Calculated properties

compound & symmetry & theory & result \\
\hline
Al$_{4}$NiSc & Pmma & DFT-r2SCAN & electron occupation of the 3d subshell per scandium atom 2.0; scandium 3d band centre (filled states only, Fermi level at zero) -2.05 eV; electron occupation of the 3d subshell per nickel atom 8.9; nickel 3d band centre (filled states only, Fermi level at zero) -3.05 eV; electron occupation of the 3p subshell per aluminum atom 2.3; aluminum 3p band centre (filled states only, Fermi level at zero) -4.11 eV \\
RbCuPtCl6 & P312 & r²SCAN+rVV10 shifted to the HSE06 gap & zero-frequency electronic refractive index 2.15; ion-clamped dielectric constant 4.63; refractive index n (λ = 589 nm) 1.98; double refraction at long wavelengths 0.378; Δn(589 nm) 0.137; lowest photon energy with direct absorption coefficient α$_{dir}$ ≥ 1 μm⁻¹ 1.48 eV \\
InNa$_{2}$K$_{3}$O$_{4}$ & P2$_{1}$/c & DFT-HSE06 & theoretical E$_{g}$ 3.56 eV \\
PbKSCl & R3m & r²SCAN shifted to the HSE06 gap with spin–orbit coupling & zero-frequency electronic refractive index 2.22; ion-clamped dielectric constant 4.93; refractive index n (λ = 589 nm) 2.37; double refraction at long wavelengths 0.159; Δn(589 nm) 0.224; Abbe's number 8.6 \\
InLiCl$_{4}$ & C2/m & r²SCAN+rVV10 & EFG tensor eigenvalue V$_{zz}$ for Li 0.055 ×10²¹ V/m²; Li quadrupolar asymmetry parameter η$_{Q}$ 0.21; magnitude of the Li quadrupole coupling constant 0.053 MHz; position of the highest-frequency peak in the lithium NQR spectrum 0.027 MHz; EFG tensor eigenvalue V$_{zz}$ for In -11.5 ×10²¹ V/m²; In quadrupolar asymmetry parameter η$_{Q}$ 0.19 \\
Pb$_{3}$SeS$_{2}$ & C2/c & r²SCAN+rVV10 & Pb–S nearest-neighbor distance 2.94 Å; Pb–Se nearest-neighbor distance 3.03 Å \\
K2NpMoO6 & I4/mmm & r²SCAN+U & electron occupation of the 3p subshell per potassium atom 6.0; potassium 3p band centre (filled states only, valence band top at zero) -12.63 eV; electron occupation of the 6d subshell per neptunium atom 1.7; neptunium 6d band centre (filled states only, valence band top at zero) -4.26 eV; electron occupation of the 5f subshell per neptunium atom 3.6; neptunium 5f band centre (filled states only, valence band top at zero) -2.63 eV \\
(ClO2)BF4 & Cc & r²SCAN+rVV10 & electron effective mass m* 7.50 m0 \\
C14 Laves phase Os$_{2}$Lu & - & DFT-r2SCAN & average QTAIM charge of Lu 1.64 e; average QTAIM charge of Os -0.82 e \\
CaBa$_{4}$H$_{10}$ & R$\bar{3}$m & DFT-r2SCAN & VB1–VB2 splitting 0.79 eV \\
Ti2VGa & P4/mmm & DFT-r2SCAN & EFG tensor eigenvalue V$_{zz}$ for Ti -0.61 ×10²¹ V/m²; Ti quadrupolar asymmetry parameter η$_{Q}$ 0.00; magnitude of the Ti quadrupole coupling constant 3.65 MHz; position of the highest-frequency peak in the titanium NQR spectrum 0.783 MHz; EFG tensor eigenvalue V$_{zz}$ for V 3.25 ×10²¹ V/m²; V quadrupolar asymmetry parameter η$_{Q}$ 0.00 \\
Cs3VCl7 & P4/mbm & r²SCAN+U+rVV10 & E$_{f}$ -1.88 eV per atom \\
AlGaLi$_{2}$Se$_{4}$ & I$\bar{4}$ & r²SCAN shifted to the HSE06 gap & RI at 589 nm (polarization ⊥ c) 2.34; index of refraction along c at a wavelength of 589 nm 2.37 \\
Sn$_{3}$Se & Pmm2 & r²SCAN+rVV10 & Im ε$_{inter}$ at ħω = 3 eV 15; Im ε$_{inter}$ at ħω = 5 eV 3.9 \\
MoW$_{2}$Te$_{2}$S$_{4}$ & P3m1 & r²SCAN+rVV10 & electron occupation of the 5p subshell per tellurium atom 4.0; tellurium 5p band centre (filled states only, valence band top at zero) -3.65 eV; electron occupation of the 3p subshell per sulfur atom 4.3; sulfur 3p band centre (filled states only, valence band top at zero) -4.93 eV \\
CoSr$_{2}$N$_{2}$ & C2/m & DFT-r2SCAN & theoretical E$_{g}$ 0.57 eV \\
hexagonal Na3P & P63/mmc & DFT-HSE06 & theoretical E$_{g}$ 1.10 eV \\
quadruple perovskite Cr$_{4}$Mn$_{3}$LaO$_{12}$ & - & r²SCAN+U & elastic stiffness C11 396 GPa; elastic stiffness C12 129 GPa; elastic stiffness C44 102 GPa \\
Ga$_{2}$CaBa$_{2}$P$_{4}$ & C2/m & r²SCAN+rVV10 & average QTAIM charge of Ba 1.35 e; average QTAIM charge of Ca 1.43 e; average QTAIM charge of Ga 0.77 e; average QTAIM charge of P -1.41 e \\
Zn$_{9}$AuRu$_{2}$ & P4/mmm & DFT-r2SCAN & resistivity × MFP, worst axis 21.2 ×10⁻¹⁶ Ω m² \\
Ga$_{2}$Ni$_{9}$Ge & P4/mmm & DFT-r2SCAN & average QTAIM charge of Ni -0.13 e; average QTAIM charge of Ga 0.46 e; average QTAIM charge of Ge 0.22 e \\
Pt$_{3}$Pd$_{2}$Ti & Cmmm & DFT-r2SCAN & Ti–Pd nearest-neighbor distance 2.71 Å; Pd–Pt nearest-neighbor distance 2.73 Å; closest Pt–Pt contact distance 2.73 Å \\
alpha-chromium phosphate & - & r²SCAN+U & electron effective mass m* 4.60 m0 \\
La$_{4}$SbPTe$_{2}$ & P2/m & r²SCAN+rVV10 & Im ε$_{inter}$ at ħω = 0.5 eV 13; Im ε$_{inter}$ at ħω = 0.75 eV 7.4; Im ε$_{inter}$ at ħω = 1 eV 3.8; Im ε$_{inter}$ at ħω = 1.25 eV 1.8; Im ε$_{inter}$ at ħω = 1.5 eV 1.1; Im ε$_{inter}$ at ħω = 2 eV 3.7 \\